At the PBE0-D3(BJ) on r2SCAN+rVV10 geometries level, one Ne atom in low-density amorphous SiO2 (at one cell's bottleneck, centred 2.95 Å from the nearest atom of the undisturbed glass, closest contact Ne to O 2.96 Å) (remark: not checked against measurements; the glass is a bond-switching model; the top is approximate, as no saddle converged) shows a barrier to permeation (highest point of the easiest path through the glass, relative to the free gas) of -0.05 eV and a barrier to diffusion (highest point of the easiest path through the glass, relative to the lowest site) of 0.02 eV.
According to LC-ωPBE-D3(BJ)/SMD//B3LYP-D4, aqueous Si-Si bond oxidation with H2O2 as the oxidant in the SiH2(OH)-Si(SiH3)2GeH3 cluster used to model SiGe (3 further explicit waters, etchant at 1 mol/L, multistep oxidation) (remark: this method missed its lab check; in ωB97M-V/SMD it lies below a neighboring minimum, so is no barrier from that side) has a Gibbs energy of the first transition state relative to the separated reactants (Si-O forms and H transfer, 25 °C) of 70.3 kJ/mol and a Gibbs energy of the second transition state relative to the separated reactants (H transfer, 25 °C) of 81.6 kJ/mol.
According to transition-state theory on r2SCAN+rVV10, the reaction SiHCl3(g) → SiHCl2* + Cl* (dissociative adsorption) at neighbouring atoms of two dimers in one row (bare Ge and bare Ge) on 2×1-reconstructed Si(001), otherwise H-terminated (2.36 nm² cell) (remark: this method missed its lab check on barriers) has a log10 of the rate of crossing the barrier in s⁻¹ (from the gas at 1 Torr, per free site, 400 °C) of 1.4, a log10 of the rate of crossing the barrier in s⁻¹ (from the gas at 1 Torr, per free site, 600 °C) of 1.4, a log10 of the rate of crossing the barrier in s⁻¹ (from the gas at 1 Torr, per free site, 800 °C) of 1.5, a log10 of the rate of crossing the barrier in s⁻¹ (from the gas at 1 Torr, per free site, 1000 °C) of 1.5, a log10 of the rate constant of crossing the barrier in s⁻¹ (from the adsorbed state, 400 °C) of 9.7 and a log10 of the rate constant of crossing the barrier in s⁻¹ (from the adsorbed state, 600 °C) of 10.2.
According to RPBE ΔSCF on r2SCAN+rVV10 geometries, a surface Ti atom (bonded to 5 N, and to N of the adsorbate; 0.1 Å below the adsorbate-free surface's top heavy atom) beside intact adsorbed NMe3 on clean (100) surface of TiN (coverage 0.86 per nm²) (remark: its lab check passed, but had no case like this) has a core-level Ti 2p3/2 binding-energy shift (relative to the substrate's own line) of 0.14 eV.
According to PBE0-D3(BJ), the gas-phase reaction Cu(EtCp)2 → Cu(EtCp) + EtCp (remark: not checked against measurements; the functionals disagree widely) has a bond dissociation enthalpy at 298 K of 214.8 kJ/mol and a reaction entropy at 298 K and 1 bar of 195 J/(mol K).
At the CCSD(T)//PBE0-D3(BJ) level, the gas-phase reaction Nb(OMe)5 + H2O → Nb(OH)(OMe)4 + MeOH (remark: not checked against measurements; the saddle lies below the separated products; the reactants first form a complex; the barrier from the reactants' complex may be much higher) shows an activation enthalpy at 298 K (one step, from separated reactants) of -19.5 kJ/mol.
At the rev-vdW-DF2//r2SCAN+rVV10 level, tetrakis(dimethylamido)hafnium adsorbed on a full inhibitor layer of (dimethylamino)trimethylsilane (bound by SiMe3(NMe2) → SiC5H14N* + ½ H2; 2.0 per nm²), less one molecule per cell, on bare Co(0001) (1.47 nm² cell) (remark: not checked against measurements) shows a molecular adsorption energy (negative if bound) of -1.02 eV.
According to ωB97M-V/SMD//B3LYP-D4, aqueous-phase Si–H scission by OH⁻ in the SiH2(SiH3)-H cluster model of Si (3 further explicit waters, etchant at 1 mol/L, associative path) (remark: this method missed its lab check; the change with temperature is unreliable) has a Gibbs energy barrier at 80 °C (largest rise from the reactants or any minimum reached first) of 74.6 kJ/mol and a log10 of the Eyring rate per bond in s⁻¹ (80 °C, 1 mol/L of etchant) of 1.8.
According to GGA-PBEsol, interstitial B at the metastable form of the coincidence interface of Al-terminated θ-CuAl2(001) with Ta-terminated WC-type TaN(0001) (one solute atom per 1.08 nm², matched at 3:15 surface cells, rotated by 15°, TaN strained by 0.1% and -3.7%) (remark: the same calculation in r2SCAN missed its lab check; an idealized interface, with no sites tried inside the TaN; the clean interface may be only metastable; the fracture surfaces are metastable; the conductor would break within itself first) has a Rice-Wang change in the work of separation per solute atom (negative if embrittling) (solute on the TaN fracture surface) of 0.66 eV.
At the ωB97M(2)//PBE0-D3(BJ) level, the gas-phase reaction SbH3 + HF → SbH2F + H2 (remark: not checked against measurements) shows a reaction enthalpy at 298 K of -15.3 kJ/mol.
At the GGA-PBEsol level, the band of the Si-H stretch of SiH bonded to Ge and two Si (one mode per cell) at the reacting site after the step Cl* + H* → HCl(g) (at two bonded surface atoms (Si-Cl and Ge-H)) on otherwise H-covered Si(110) (1.3 nm² cell) (remark: not checked against measurements; the product may have lower forms) shows an infrared intensity (per cell, field normal to the surface) of 6.7 km/mol.
According to ωB97M-V//ωB97X-D3(BJ), the dissociation of RhCl(NH2)⁺ into RhCl⁺ and NH2 in the gas phase (remark: not checked against measurements) has a dissociation energy at 0 K of 2.59 eV.
According to transition-state theory on ωB97M-V//r2SCAN+rVV10, the reaction BH2* → BH* + H* (decomposition of an adsorbed fragment; the group's H moves to a surface C atom that is two bonds from its site) at two neighbouring atoms of a step's edge (C-BH2 and bare C) on 4H-SiC(0001) with single-bilayer steps and hydrogen passivation everywhere but the reaction site (2.62 nm² cell) (remark: r2SCAN+rVV10 missed its lab check on barriers) has a log10 of the rate constant of crossing the barrier in s⁻¹ (1100 °C) of 8.8, a log10 of the rate constant of crossing the barrier in s⁻¹ (1350 °C) of 9.5 and a log10 of the rate constant of crossing the barrier in s⁻¹ (1600 °C) of 9.9.
At the r2SCAN on PBEsol geometries level, randomly placed Al vacancies in Al3Ti (space group I4/mmm) (D022 structure, 12.0 per 100 lattice sites, or 16% of the Al sites) (remark: the lattice partly rebuilt itself on relaxing; a cell changed shape, which a film might not allow; not fully relaxed) shows a rough share of the projected density of states at the Fermi level (on Ti) of 89 % and a rough share of the projected density of states at the Fermi level (on Al) of 11 %.
According to LAK ΔSCF on r2SCAN geometries, a Ga atom (neighbours O at 1.81, 1.81, 1.87 and 1.88 Å; nearest metal Ga at 3.11 Å) in amorphous In-Ga-Zn oxide (In:Ga:Zn = 4:1:1) (defect-free, quenched sample 2) (remark: not checked against measurements; a learned potential made the glass) has a core-level Ga 2p binding-energy shift (relative to its element's mean in the defect-free film) of -0.14 eV.
According to a collision-limit estimate on CCSD(T)//PBE0-D3(BJ), the gas-phase reaction WO2H2 → WO2H + H (remark: not checked against measurements) has a log10 of an upper bound on the high-pressure rate constant in s⁻¹ (200 °C) of -20.3, a log10 of an upper bound on the high-pressure rate constant in s⁻¹ (300 °C) of -13.7 and a log10 of an upper bound on the high-pressure rate constant in s⁻¹ (400 °C) of -9.1.
At the r²SCAN level, a Zn atom (bonded to 4 O; to 5 O without the defect; 2.48 Å from the defect) at an O vacancy (charge 0; the missing O was bonded to 1 In and 3 Zn; nearest metals Zn at 1.7 Å, Zn at 1.9 Å, In at 2.0 Å, Zn at 2.5 Å and Ga at 3.5 Å) in am-InGaZnO4 (remark: such values missed their lab check; a learned potential made the glass; it may ionize in a larger cell) shows a quadrupole coupling C_Q of ⁶⁷Zn of 29.0 MHz and a field-gradient asymmetry η of 0.81.
At the ωB97M-V/SMD//B3LYP-D4 with no outer waters level, the aqueous conversion of [Al(C5H8NO4)(OH)(H2O)4]⁺ (octahedral, singlet, ligand bound by 1 carboxyl O, protonated at amine N) to [Al(C5H7NO4)(H2O)3]⁺ (octahedral, singlet, ligand bound by 1 amine N and 2 carboxyl O) (balanced by liquid water; ligand, in any protonation state: L-glutamate) (remark: not checked against measurements) shows a standard Gibbs energy change at 25 °C of -13.8 kJ/mol.
At the r2SCAN+rVV10 level, a 5-atom Ag cluster on bare cubic TaN(100), distorted (lowest form found, unreacted with the surface) (remark: this method missed its lab check; a larger cell may hold a lower, longer shape; the slab's magnetism may be an artefact; a soft, vacancy-free slab, unlike the real crystal) shows a binding energy per atom against isolated adatoms (positive if bound) of 0.44 eV, an energy to detach one atom as an isolated adatom of 0.62 eV, an energy per atom relative to the bulk metal of 0.71 eV, a binding energy per atom against free atoms (positive if bound) of 2.46 eV and an energy to split into adsorbed clusters of 3 and 2 atoms of 1.03 eV.
At the RPBE level, lithium tantalate (LiTaO3) (space group R3c, no. 161) (LiNbO3-type structure, in tension along [2-1-10], other stresses relaxed) (remark: the same calculation in r2SCAN missed its lab check) shows an ideal tensile strength (first peak of the true stress) of 7.56 GPa.
At the ωB97M-V/C-PCM//B3LYP-D4 level, the aqueous cleavage of the Si-O bond of Si(OSi(OH)3)2F-OSi(OH)3 (a cluster model of SiO2) by OH⁻ (3 further explicit waters, etchant at 1 mol/L, associative path) (remark: this method missed its lab check) shows a Gibbs energy of the reactant complex relative to the separated reactants (25 °C) of -57.8 kJ/mol, a Gibbs energy of the first transition state relative to the separated reactants (Si-O forms and H transfer, 25 °C) of 1.4 kJ/mol, a Gibbs energy of the intermediate relative to the separated reactants (adduct, 25 °C) of -47.9 kJ/mol, a Gibbs energy of the second transition state relative to the separated reactants (Si-O breaks, 25 °C) of -16.6 kJ/mol and a Gibbs energy of the product complex relative to the separated reactants (25 °C) of -48.1 kJ/mol.
At the PBE0-D3(BJ) level, the gas-phase reaction [YI3]2 → 2 YI3 (remark: not checked against measurements) shows a dissociation enthalpy at 298 K of 200.7 kJ/mol and a reaction entropy at 298 K and 1 bar of 180 J/(mol K).
At the scalar-relativistic LDA level, an isolated Tc⁰–Tl⁰ atom pair (lowest electronic state found, head-on collision, by centre-of-mass energy) (remark: not checked against measurements; lacks spin-orbit coupling, which matters here) shows a distance of closest approach (at 1 eV) of 2.015 Å, a distance of closest approach (at 3 eV) of 1.928 Å, a distance of closest approach (at 10 eV) of 1.755 Å, a distance of closest approach (at 30 eV) of 1.523 Å and a distance of closest approach (at 100 eV) of 1.238 Å.
According to scalar-relativistic r2SCAN, an isolated K⁰–Tc⁰ atom pair (lowest electronic state found, spin-unrestricted) has an expectation value of S² (0.6 Å apart) of 0.00, an expectation value of S² (0.7 Å apart) of 0.00, an expectation value of S² (0.8 Å apart) of 0.00, an expectation value of S² (0.9 Å apart) of 0.00, an expectation value of S² (1 Å apart) of 2.01 and an expectation value of S² (1.1 Å apart) of 2.01.
According to rev-vdW-DF2, the Al(CH3CH(CH3)O)(CH3)2 adspecies on (110)-oriented, aluminum-terminated gamma TiAl has a zero-point energy change on adsorption of 0.02 eV, a net Bader charge on the adsorbate of -1.03 e, a work function change on adsorption (one adsorbate per 1.37 nm²) of -0.42 eV and a highest harmonic wavenumber of the adsorbate of 3017 cm-1.
At the PBEsol on HSE06+D3(BJ) geometries level, the model's 9 O atoms bonded to two Hf in the amorphous HfO2 in a stack of a-HfO2 on monolayer WS2 (remark: atoms' shifts narrowly missed their lab check; one small model of the interface) shows a mean initial-state O 1s binding-energy shift (relative to the mean line inside the amorphous HfO2) of -0.53 eV, a lowest initial-state O 1s binding-energy shift (relative to the mean line inside the amorphous HfO2) of -0.70 eV and a highest initial-state O 1s binding-energy shift (relative to the mean line inside the amorphous HfO2) of -0.31 eV.
At the PBEsol + Landauer transport level, Si solute at the Σ9 (221)[1-10] STGB in fcc Ir (interstitial, 2.25 solute atoms per nm²) (remark: the same calculation in r2SCAN missed its lab check on pure metals' clean boundaries; may not be converged) shows a specific resistance added to the clean boundary's of 0.078 fΩ m², a specific resistance of 0.689 fΩ m², a mean electron reflection probability of 57.7 % and a Landauer conductance per area of 0.8372 ×10¹⁵ S/m².
According to ωB97M-V/SMD//B3LYP-D4, the second transition state in the aqueous cleavage of the Si-O bond of Si(OH)F2-OH by water (3 further explicit waters, in pure water, associative path; at this point: Si-O breaks and 2 H transfers) has a Si-O Wiberg bond order (bond to the leaving group) of 0.52, an intrinsic atomic orbital charge on the central Si of 1.97 e and an intrinsic atomic orbital charge on the leaving O of -0.86 e.
According to r²SCAN, an O atom (bonded to 2 In and 2 Zn; 3.46 Å from the defect) at interstitial H (charge -1; as a hydroxyl; nearest metals Zn at 2.0 Å, Zn at 2.2 Å, Zn at 2.6 Å, In at 2.6 Å and Zn at 2.7 Å) in non-crystalline In-Zn oxide of metal composition In:Zn = 1:3 (remark: such values missed their lab check; a learned potential made the glass; it may ionize in a larger cell; metals trap two of the electrons, and in HSE06 such forms are almost never as stable as charge +1) has a quadrupole coupling C_Q of ¹⁷O of 1.18 MHz and a field-gradient asymmetry η of 0.57.
According to rev-vdW-DF2 on r2SCAN+rVV10 geometries, non-crystalline SiCN hydrogenated to 21 at.% H (cell formula Si46N32C26H28) (over 5 cells of 132 atoms) (remark: the glass is a bond-switching model; the gap may be that of defects) has a calculated median gap at Γ with tail states of 1.65 eV.
According to rev-vdW-DF2, the reaction C2H4* → CH2CH* + H* on Si-terminated ZrSi2(021) (axes c < a < b) (remark: not checked against measurements) has a reaction energy (each species adsorbed separately) of -0.32 eV.
At the r²SCAN level, an O atom (bonded to 3 Ga; 2.29 Å from the defect) at an O vacancy holding two H (charge +2; as one H on metal and a hydroxyl; the missing O was bonded to 4 Ga; nearest metals Ga at 1.8 Å, Ga at 2.0 Å, Ga at 2.2 Å, Ga at 2.2 Å and Ga at 3.3 Å) in non-crystalline In-Ga oxide of metal composition In:Ga = 1:2 (remark: not checked against measurements; a learned potential made the glass; without the cell's charged background, about 0.2 eV higher per unit of positive charge; with the core hole its sign may differ) shows an initial-state O 1s binding-energy shift (relative to its element's mean in the defect-free film) of 0.50 eV and an initial-state O 1s binding-energy shift (relative to the same atom without the defect) of 0.67 eV.